First-principles data

According to r2SCAN, Y2Zr3N4 (space group R-3m) has a bulk modulus B of 161 GPa.